Computed values

HSE06 predicts that the vacancy-titanium pair (V_{O}–Ti_{Hf}) in polar orthorhombic HfO₂ [Pca2₁] (charge +1, spin 1/2, on the O site with 4 Hf at a mean 2.18 Å, about C1 symmetry, nucleus: O with 1 Ti at 1.91 Å and 2 Hf at 2.12 to 2.13 Å, 1.91 Å from the atom with the most spin) (remark: the electron may be partly the host's own) has a principal ¹⁷O hyperfine value (smallest in size) of 2.89 MHz, a principal ¹⁷O hyperfine value (middle in size) of 4.72 MHz, a principal ¹⁷O hyperfine value (largest in size) of 5.99 MHz and a core-polarization part of the isotropic ¹⁷O hyperfine coupling of -1.38 MHz.
HSE06 predicts that the fluorine-gallium pair (Fᵢ–Ga_{Zr}) in monoclinic ZrO₂ [P2₁/c] (charge -1, spin 1/2, about C1 symmetry, nucleus: O with 1 O at 2.07 Å and 3 Zr at 2.09 to 2.17 Å, 2.07 Å from the atom with the most spin) (remark: this charge is never the stable one) has a principal ¹⁷O hyperfine value (smallest in size) of 4.96 MHz, a principal ¹⁷O hyperfine value (middle in size) of 5.41 MHz, a principal ¹⁷O hyperfine value (largest in size) of -172 MHz and a core-polarization part of the isotropic ¹⁷O hyperfine coupling of 51.2 MHz.
HSE06 predicts that La on Al's site next to Si on Al's site in alpha-Al2O3 [R-3c] (charge 0, spin 1/2, about C1 symmetry, nucleus: O with 1 Si at 1.72 Å and 3 Al at 1.92 to 2.09 Å, 1.72 Å from the atom with the most spin) (remark: this charge is never the stable one) has a principal ¹⁷O hyperfine value (smallest in size) of -58.0 MHz, a principal ¹⁷O hyperfine value (middle in size) of -58.6 MHz, a principal ¹⁷O hyperfine value (largest in size) of -78.4 MHz and a core-polarization part of the isotropic ¹⁷O hyperfine coupling of 3.89 MHz.
HSE06 gives F on O's site next to interstitial H in HfSiO4 [I41/amd] (charge +1, spin 1/2, about C1 symmetry, nucleus: O with 1 Si at 1.61 Å and 2 Hf at 2.15 to 2.25 Å, 2.06 Å from the atom with the most spin) (remark: this charge is never the stable one) a principal ¹⁷O hyperfine value (smallest in size) of -31.3 MHz, a principal ¹⁷O hyperfine value (middle in size) of -31.7 MHz, a principal ¹⁷O hyperfine value (largest in size) of -77.0 MHz and a core-polarization part of the isotropic ¹⁷O hyperfine coupling of 11.8 MHz.
HSE06 predicts that the vacancy-lithium pair (V_{O}–Li_{Ga}) in beta-Ga₂O₃ (charge -1, spin 1/2, on the O site with 3 Ga at a mean 1.91 Å and the Ga site with 6 O at a mean 2.00 Å, about C1 symmetry, nucleus: O with 3 Ga at 1.84 to 1.94 Å, 1.86 Å from the atom with the most spin) (remark: this charge is never the stable one) has a principal ¹⁷O hyperfine value (smallest in size) of -45.2 MHz, a principal ¹⁷O hyperfine value (middle in size) of -45.9 MHz, a principal ¹⁷O hyperfine value (largest in size) of -80.8 MHz and a core-polarization part of the isotropic ¹⁷O hyperfine coupling of 8.73 MHz.
HSE06 gives the vacancy-silicon pair (V_{O}–Si_{Hf}) in HfZrO₄ [Pc] (polar orthorhombic phase, Hf and Zr in alternate (001) planes, charge -1, spin 1/2, on the O site with 2 Hf and 1 Zr at a mean 2.11 Å, about C1 symmetry, nucleus: O with 1 Si at 1.73 Å, 1 Hf at 2.09 Å and 1 Zr at 2.28 Å, 1.73 Å from the atom with the most spin) a principal ¹⁷O hyperfine value (smallest in size) of -8.71 MHz, a principal ¹⁷O hyperfine value (middle in size) of -10.0 MHz, a principal ¹⁷O hyperfine value (largest in size) of -25.9 MHz and a core-polarization part of the isotropic ¹⁷O hyperfine coupling of 3.46 MHz.
HSE06 gives the oxygen-sulfur pair (Oᵢ–S_{O}) in quartz (SiO₂) [P3₂21] (charge +1, spin 1/2, about C1 symmetry, nucleus: O with 2 Si at 1.62 Å, 3.07 Å from the atom with the most spin) a principal ¹⁷O hyperfine value (smallest in size) of -9.31 MHz, a principal ¹⁷O hyperfine value (middle in size) of -9.35 MHz, a principal ¹⁷O hyperfine value (largest in size) of -18.4 MHz and a core-polarization part of the isotropic ¹⁷O hyperfine coupling of 2.12 MHz.
HSE06 gives Li on Zn's site next to Mg on Zn's site in InGaZnO4 [P2/m] (Ga and Zn ordered in rows, charge +1, spin 1, about Cs symmetry, nucleus: O with 1 Li at 1.92 Å and 3 In at 2.14 to 2.15 Å, 2.84 Å from the atom with the most spin) a principal ¹⁷O hyperfine value (smallest in size) of 0.45 MHz, a principal ¹⁷O hyperfine value (middle in size) of -6.95 MHz, a principal ¹⁷O hyperfine value (largest in size) of -10.9 MHz and a core-polarization part of the isotropic ¹⁷O hyperfine coupling of 5.10 MHz.
HSE06 predicts that germanium-site gold (Au_{Ge}) in rutile GeO₂ [P4₂/mnm] (charge 0, spin 1/2, about C2h symmetry, nucleus: O with 3 Ge at 1.88 to 1.90 Å, 4.34 Å from the atom with the most spin, mean of 2 alike) has a principal ¹⁷O hyperfine value (smallest in size) of -4.57 MHz, a principal ¹⁷O hyperfine value (middle in size) of -4.59 MHz, a principal ¹⁷O hyperfine value (largest in size) of -7.30 MHz and a core-polarization part of the isotropic ¹⁷O hyperfine coupling of 0.55 MHz.
HSE06 gives titanium-site vanadium in rutile (TiO₂) (charge 0, spin 1/2, about C2v symmetry, nucleus: O with 3 Ti at 1.91 to 2.02 Å, 4.62 Å from the atom with the most spin, mean of 4 alike) (remark: its structure isn't quite that of the measured centre) a principal ¹⁷O hyperfine value (smallest in size) of -0.08 MHz, a principal ¹⁷O hyperfine value (middle in size) of -0.13 MHz, a principal ¹⁷O hyperfine value (largest in size) of -0.70 MHz and a core-polarization part of the isotropic ¹⁷O hyperfine coupling of 0.03 MHz.
HSE06 gives the titanium-boron pair (Ti_{Mg}–B_{Mg}) in rock salt MgO (charge -1, spin 1, about Cs symmetry, nucleus: O with 5 Mg at 1.96 to 2.06 Å, 4.79 Å from the atom with the most spin) a principal ¹⁷O hyperfine value (smallest in size) of -21.4 MHz, a principal ¹⁷O hyperfine value (middle in size) of -21.5 MHz, a principal ¹⁷O hyperfine value (largest in size) of -31.8 MHz and a core-polarization part of the isotropic ¹⁷O hyperfine coupling of 2.41 MHz.
HSE06 predicts that Pd on Zn's site in wurtzite ZnO [P63mc] (charge +2, spin 1, about C3v symmetry, nucleus: O with 1 Pd at 2.01 Å and 3 Zn at 2.05 Å, 2.01 Å from the atom with the most spin) has a principal ¹⁷O hyperfine value (smallest in size) of 2.57 MHz, a principal ¹⁷O hyperfine value (middle in size) of -4.78 MHz, a principal ¹⁷O hyperfine value (largest in size) of -4.78 MHz and a core-polarization part of the isotropic ¹⁷O hyperfine coupling of 0.18 MHz.
HSE06 gives yttrium-site zinc (Zn_{Y}) in bixbyite Y₂O₃ (charge -2, spin 1/2, on the Y site with 6 O at a mean 2.28 Å, about C1 symmetry, nucleus: O with 4 Y at 2.22 to 2.29 Å, 3.67 Å from the atom with the most spin) (remark: this charge is never the stable one) a principal ¹⁷O hyperfine value (smallest in size) of -12.8 MHz, a principal ¹⁷O hyperfine value (middle in size) of -13.2 MHz, a principal ¹⁷O hyperfine value (largest in size) of -24.4 MHz and a core-polarization part of the isotropic ¹⁷O hyperfine coupling of 2.60 MHz.
HSE06 predicts that the zirconium-yttrium pair (Zr_{La}–Y_{La}) in hexagonal La₂O₃ (charge 0, spin 1/2, about Cs symmetry, nucleus: O with 1 Zr at 2.06 Å and 3 La at 2.45 to 2.94 Å, 2.06 Å from the atom with the most spin) (remark: this charge is never the stable one) has a principal ¹⁷O hyperfine value (smallest in size) of -10.9 MHz, a principal ¹⁷O hyperfine value (middle in size) of -11.1 MHz, a principal ¹⁷O hyperfine value (largest in size) of -14.9 MHz and a core-polarization part of the isotropic ¹⁷O hyperfine coupling of 0.51 MHz.
HSE06 gives Ni on Sn's site in rutile SnO2 [P42/mnm] (charge -2, spin 1, about D2h symmetry, nucleus: O with 3 Sn at 2.04 to 2.09 Å, 4.69 Å from the atom with the most spin, mean of 2 alike) a principal ¹⁷O hyperfine value (smallest in size) of -3.09 MHz, a principal ¹⁷O hyperfine value (middle in size) of -3.11 MHz, a principal ¹⁷O hyperfine value (largest in size) of -4.16 MHz and a core-polarization part of the isotropic ¹⁷O hyperfine coupling of 0.13 MHz.